HSE06 predicts that Li₄AgCuAs₂ in R3m, no. 160 has a calculated smallest direct gap of 0.686 eV. PET-OMAD-S (machine-learned potential) predicts that Al₆P₅N in P31m, no. 157 (under biaxial strain of +1.2% in the (0001) plane) has a volume of 18.6 Å³ per atom. PBE+D3(BJ) gives VPtS₄ in P2/m, no. 10 a bulk modulus of 54 GPa. PBEsol gives WC-type NbN in P-6m2 (+1.5% biaxial strain in the (0001) plane) a lattice constant a of 2.978 Å, a lattice constant c of 2.840 Å, a density of 8.140 g/cm³, a mean distance to the nearest neighbour of 2.230 Å, a shortest distance from Nb to its first shell of neighbours of 2.230 Å and a longest distance from Nb to its first shell of neighbours of 2.230 Å. Experimentally, unstrained NbN (WC type, P-6m2) has a = 2.95, c = 2.772 Å (N-deficient, NbN0.80-NbN0.90). Experimentally, unstrained NbN (hexagonal) has a density of 8.43 g/cm³. PET-OMat-S (machine-learned potential) predicts that Ru7Ni3 in Amm2 has a shear modulus (Hill average) of 127.6 GPa, a Young's modulus (Hill average) of 329.3 GPa, a Poisson's ratio (Hill average) of 0.290, a longitudinal speed of sound in a polycrystal of 6.182 km/s, a transverse speed of sound in a polycrystal of 3.359 km/s and an elastic Debye temperature of 474.8 K. SevenNet-0 (machine-learned potential) gives TiSiC₂ in P3m1, no. 156 a shear modulus (Hill average) of 51.45 GPa, a Young's modulus (Hill average) of 143.0 GPa, an elastic constant C11 of 313.4 GPa, an elastic constant C12 of 158.4 GPa, an elastic constant C13 of 164.8 GPa and an elastic constant C33 of 350.6 GPa. SevenNet-0+D3(BJ) (machine-learned potential) predicts that an ultrathin sheet of CdCl₂ (+3% in-plane uniaxial strain perpendicular to the shortest lattice vector) (remark: without LO-TO splitting) has a highest zone-center phonon frequency of 199 cm⁻¹. r2SCAN predicts that NbBi₂O₆ in Pbca, no. 61 (P = 10 GPa) has a density of states within about 0.4 eV of the Fermi level of 0.366 states/eV per atom.